First-principles data

Ba2 Mg1 Sc1 Se5 (Cmc2_1)
functional: r2SCAN+rVV10
electrons per atom (filled shells, Ba 5p): 6.0
band centre from the Fermi level (filled shells, Ba 5p): -11.89 eV
electrons per atom (filled shells, Sc 3d): 1.6
electrons per atom (filled shells, Se 4p): 5.1
band centre from the Fermi level (filled shells, Se 4p): -1.45 eV

Ge3 Ir1 Sr3 (Cmcm)
functional: DFT (r2SCAN)
mean Bader charge (Sr): 1.31 e
mean Bader charge (Ir): -1.24 e
mean Bader charge (Ge): -0.90 e

F12 Hf3 K2 O1 (R-3m)
functional: DFT (r2SCAN)
electrons per atom (filled shells, K 3p): 6.0
band centre from the valence band top (filled shells, K 3p): -9.38 eV
electrons per atom (filled shells, Hf 5d): 1.4
band centre from the valence band top (filled shells, Hf 5d): -3.19 eV
electrons per atom (filled shells, O 2p): 4.9
band centre from the valence band top (filled shells, O 2p): -0.99 eV

NdFe2Ge2 (I4/mmm)
functional: DFT (r2SCAN)
shear modulus: 54.7 GPa
Young's modulus: 140 GPa
Poisson ratio: 0.28
density: 7.59 g/cm³
hydrostatic bulk modulus: 107 GPa
universal anisotropy index: 0.24

Fe2 Pd9 Ti1 (P4/mmm)
functional: DFT (r2SCAN)
states at the Fermi level: 0.41 per eV per atom

BaAu2GeSe2S2 (C2)
functional: r2SCAN+rVV10
hole mass (at 2° from c): 0.29 m_e
hole mass (at 2° from the normal to the bc plane): 0.47 m_e
hole mass (along b): 1.7 m_e

Br6 K3 Na2 Tl1 (C2/m)
functional: hybrid DFT (HSE06)
theoretical band gap: 4.6 eV

As3 La1 Mg3 (P6_3/mmc)
functional: r2SCAN+rVV10
mean Bader basin volume (La): 22.6 Å³
mean Bader basin volume (Mg): 7.2 Å³
mean Bader basin volume (As): 44.2 Å³

Cu2 Li1 O2 (Pnma)
functional: DFT (r2SCAN)
elastic constant (C11): 186 GPa
elastic constant (C12): 48.3 GPa
elastic constant (C13): 54.5 GPa
elastic constant (C22): 242 GPa
elastic constant (C23): 56.0 GPa
elastic constant (C33): 169 GPa

Ag1 As2 O6 (C2/m)
functional: DFT (r2SCAN)
remark: elastically unstable
density: 5.94 g/cm³

Al1 Ba2 Mg6 Zn1 (R-3m)
functional: DFT (r2SCAN)
resistivity times mean free path along worst axis: 54.5 ×10⁻¹⁶ Ω m²

F6 Mg1 Ni1 Zn1 (P-31c)
functional: r2SCAN+U
quadrupole coupling size (Zn): 4.40 MHz
highest NQR line (Zn): 1.32 MHz
field gradient Vzz (Ni): -0.127 ×10²¹ V/m²
field gradient's asymmetry (Ni): 0.00
quadrupole coupling size (Ni): 0.496 MHz
highest NQR line (Ni): 0.248 MHz